Simulation summary

LDA predicts that Ni₃Cu₃Li₂ (space group No. 69) (remark: doubtful: the cell and its end members may not have kept one structure) has an energy of mixing from LiCu3 and LiNi3 in the Pm-3m structure of 0.450 meV/atom.